Simulation summary

r2SCAN+U, harmonic predicts that tetragonal strontium magnesium molybdenum oxide (element: Sr) has a one-dimensional root-mean-square displacement of strontium at 298 K from r2SCAN+U of 0.089 Å.